DFT results

Compound & Case & Theory & Remark & Result \\
\hline
bare (010) β-Ga2O3 & surface Ga atom (bonded to 3 O, and to Cl of the adsorbate; 0.1 Å below the adsorbate-free surface's top heavy atom; one of 2 alike) beside the adsorbed product of the step TiCl4 → TiCl3* + Cl*, coverage 0.73 per nm² & PBEsol ΔSCF on r2SCAN+rVV10 geometries & its lab check passed, but had no case like this; the surface is metastable, as it has a lower form; the product may have lower forms & Ga 2p3/2 BE shift from the substrate signal 0.62 eV \\
HfO2(-111) (monoclinic, hydroxylated, 2.3 terminal OH nm⁻² + 2.3 bridging OH nm⁻²) & Ga atom (in C4H12GaN2; bonded to 2 N, and to 2 O of the surface) of the adsorbed product of the step O-H* + Ga(NMe2)3 → O-Ga(NMe2)2* + HNMe2, coverage 0.76 per nm² & PBEsol ΔSCF on r2SCAN+rVV10 geometries & not checked against measurements; the product may have lower forms & core-level Ga 2p3/2 binding-energy shift (relative to Ga bonded to 3 N in gaseous Ga(NMe2)3) -0.39 eV \\
bare, unpassivated (10-10) GaN & surface Ga atom (bonded to 3 N, and to Cl of the adsorbate; 0.1 Å below the adsorbate-free surface's top heavy atom) beside reacted AlCl3 (split into AlCl2 (on Ga and N) and Cl (on Ga)), coverage 1.01 per nm² & r2SCAN ΔSCF on r2SCAN+rVV10 geometries & its lab check passed, but had no case like this; other products may be lower & Ga 2p3/2 BE shift from the substrate signal 1.01 eV; initial-state contribution to the Ga 2p3/2 core-level shift relative to the substrate peak 0.92 eV; relaxation contribution to the Ga 2p3/2 chemical shift with respect to the substrate peak 0.09 eV \\
bare, unpassivated (110) GaAs & surface Ga atom (bonded to 3 As, and to Si of the adsorbate; 0.2 Å below the adsorbate-free surface's top heavy atom) beside the adsorbed product of the step Si2Cl6 → SiCl3* + SiCl3* (SiCl3 = trichlorosilyl), coverage 0.74 per nm² & PBEsol ΔSCF on r2SCAN+rVV10 geometries & its lab check passed, but had no case like this; the product may have lower forms & Ga 2p3/2 BE shift from the substrate signal 0.05 eV \\
a-InGaZnO4 functionalized with OH at 6.9 groups/nm² & surface Ga atom (bonded to 3 O, and to N of the adsorbate; 1.5 Å below the adsorbate-free surface's top heavy atom) beside the adsorbed product of the step O-SnMe(NMe2)2* + H2O → O-SnMe(NMe2)(OH)* + HNMe2 (earlier: SnMe(NMe2)3 binds at O-H and loses NMe2 as HNMe2), coverage 0.86 per nm² & r2SCAN ΔSCF on r2SCAN+rVV10 geometries & its lab check passed, but had no case like this; one small patch, and a learned potential made the glass; the surface is metastable, as it has a lower form; the product may have lower forms & Ga 2p3/2 BE shift from the substrate signal 0.57 eV; initial-state contribution to the Ga 2p3/2 core-level shift relative to the substrate peak 0.41 eV; relaxation contribution to the Ga 2p3/2 chemical shift with respect to the substrate peak 0.16 eV \\
OH-terminated α-cristobalite SiO2(101) bearing 4.9 single Si–OH groups per square nanometer & Ga atom (bonded to O and 2 C, and to O of the surface) of intact adsorbed GaMe2(OiPr), coverage 0.61 per nm² & PBEsol ΔSCF on r2SCAN+rVV10 geometries & not checked against measurements & core-level Ga 2p3/2 binding-energy shift (relative to Ga bonded to O and 2 C in gaseous GaMe2(OiPr)) -0.28 eV \\